DFT results

We ran rev-vdW-DF2 on an adsorbate layer of CN on CoSi2(111) with Si termination (1.12 nm² of surface per periodic cell) (remark: not checked against measurements; at best metastable in rev-vdW-DF2) and found that its average formation energy per adsorbate at a coverage of 9.9 nm⁻², relative to gas-phase CH4, NH3 and H2 is 2.79 eV. We ran r2SCAN-D4//ωB97X-D3(BJ) on the reaction VBr2(g) + e⁻ → VBr(g) + Br⁻(g) (remark: not checked against measurements) and found that its thermochemical onset at 0 K is 0.80 eV. We ran HSE06 on r2SCAN geometries on an In atom (bonded to 6 O; 4.00 Å from the defect) at interstitial H (charge -1; as a hydroxyl; nearest metals Ga at 2.4 Å, In at 2.5 Å, Zn at 2.6 Å, In at 2.7 Å and Zn at 2.7 Å) in InGaZnO4 quenched into the amorphous state at 270 K ps⁻¹ (remark: such values missed their lab check, which had only other elements; a learned potential made the glass; it may ionize in a larger cell; metals trap two of the electrons, and in HSE06 such forms are almost never as stable as charge +1; includes a lasting rearrangement of the glass) and found that its C_Q(¹¹⁵In) is 132 MHz. When an O atom (bonded to 1 In and 3 Zn at 1.92 to 2.14 Å) in amorphous In-Ga-Zn oxide (In:Ga:Zn = 5:1:6) (defect-free, quenched sample 2) is calculated with r2SCAN (remark: such values missed their lab check; a learned potential made the glass), the ¹⁷O QCC (C_Q) is -3.25 MHz and the quadrupolar asymmetry is 0.60. When a Cl atom (bonded to 2 Zn of the surface; one of 2 alike) of the adsorbed product of the step HfCl3* → HfCl2* + Cl* (earlier: HfCl4 dissociates at its bond to Cl) on clean wurtzite ZnO(10-10) (at a coverage of 0.75/nm²) is calculated with PBEsol ΔSCF on r2SCAN+rVV10 geometries (remark: its lab check passed, but had no case like this; the product may have lower forms), the Cl 2p3/2 BE (vs. E_vac of the adsorbate-free surface, one-point calibration to experiment) is 204.23 eV. We ran PBEsol ΔSCF on r2SCAN+rVV10 geometries on an F atom (bonded to Nb; accepting an H bond from O; one of 4 alike) of intact adsorbed NbF5 on OH-terminated α-cristobalite SiO2(101) bearing 4.9 single Si–OH groups per square nanometer (at a coverage of 0.61/nm²) (remark: not checked against measurements) and found that its F 1s CLS (ref. F bonded to Nb in NbF5 gas, heavy-neighbour distance 1.87 Å) is -1.01 eV. When one impact of a neutral 75 eV Ar atom on clean (111) surface of copper (normal impact on a slab at 0 K, aimed 0.1 Å away from the topmost Cu, with a top Cu atom 0.10 Å off the incident axis and another Cu, 2.1 Å deep, 1.36 Å off it) is calculated with r2SCAN molecular dynamics (remark: not checked against measurements; the pseudopotentials make the closest collision's repulsion too high; a longer run might end differently; one trajectory, not a mean), the number of the slab's bonds left broken (between the atoms that remain, after relaxing) is 31 and the number of new bonds in the slab (between the atoms that remain, after relaxing) is 26. We ran r2SCAN with spin–orbit coupling + Boltzmann transport with a constant mean free path on Nb2Be17 (space group R-3m) (DFT-r2SCAN optimised crystal structure) (remark: the same calculation in r2SCAN missed its lab check) and found that its apparent carrier concentration from the magnitude of the mean Hall coefficient at 295 K is 2.09 ×10²² cm⁻³ and its μH/λ at 295 K (mean free path λ in nm) is 1.96 cm²/Vs. When wurtzite AlN with Ca on 8.33% of the cation sites and Ta on 4.17% of the cation sites (stress-free, one quasi-random Al42Ca4Ta2N48 cell, uniform polarization reversal through the layered hexagonal structure) is calculated with HSE06 on r2SCAN+rVV10 geometries, the computed bandgap energy (at the transition state) is 2.89 eV. We ran r2SCAN on an O atom (bonded to 4 In; 3.26 Å from the defect) at interstitial H (charge -1; as a hydroxyl; nearest metals In at 2.4 Å, In at 2.6 Å, In at 2.7 Å, In at 2.8 Å and Ga at 3.1 Å) in amorphous In-Ga-O with In:Ga = 2:1 (remark: such values missed their lab check; a learned potential made the glass; metals trap two of the electrons, and in HSE06 such forms are almost never as stable as charge +1; the sign means little, as η is near 1) and found that its ¹⁷O QCC (C_Q) is 1.76 MHz and its quadrupolar asymmetry is 0.94. When a freestanding 1.89-nm-thick (111)-oriented thin film of Al3Sc (space group Pm-3m) (thickness: 8 atomic layers, top-side adsorbate: ordered N at 3.5 atoms/nm², temperature: 300 K, transport direction: [10-1]) is calculated with PBEsol on rescaled r2SCAN geometries (remark: not checked against measurements), the ballistic conductance per unit width at E − EF = -0.2 eV is 9.94 G₀/nm, the ballistic conductance per unit width at E − EF = -0.1 eV is 8.91 G₀/nm, the ballistic conductance per unit width at E − EF = +0.1 eV is 7.60 G₀/nm and the ballistic conductance per unit width at E − EF = +0.2 eV is 8.13 G₀/nm. When gaseous [Cu(iPr-amd)]2 (iPr-amd: N,N'-diisopropylacetamidinato) is calculated with ωB97M-V//PBE0-D3(BJ), the ground-state spin multiplicity is 1. We ran r2SCAN+rVV10 on a substrate-free ultrathin film of anatase-type TiO2 (parent space group I41/amd, (112) orientation, 6 cation layers) (exchange of one O for 2 F on both faces, 1 per face per 29 Å² cell) (remark: not checked against measurements) and found that its bond length averaged over surface fluorine atoms attached to 1 cation is 1.77 Å, its average net Bader charge of F with 1 cation neighbor at the surface is -0.60 e, its mean bond distance from surface F to its 2 nearest-neighbor cations is 1.99 Å, its average Bader charge of 2-fold coordinated surface F is -0.71 e, its mean bond distance from surface O to its 2 nearest-neighbor cations is 1.82 Å and its average Bader charge of 2-fold coordinated surface O is -0.99 e. We ran r2SCAN on the Σ55 (756)[11-2] symmetric tilt grain boundary in bcc Ta (remark: not checked against measurements) and found that its work of separation, W_sep is 4.40 J/m^2. When Ni in an interstitial position in B20 RuSi is calculated with HSE06 (remark: a lower state may be missing; a charge may not be stable; a further charge may be stable; this method missed its lab check), the lowest charge state that is stable is -2 e. We ran ωB97M-V//ωB97X-D3(BJ) on gaseous CoCp(CNMe) (name: (cyclopentadienyl)(methyl isocyanide)cobalt) and found that its Co 3d component of the MO emptied upon vertical ionization is 94 %, its C 2p component of the MO emptied upon vertical ionization is 5 % and its r.m.s. radius of the orbital that loses an electron on vertical ionisation is 0.9 Å.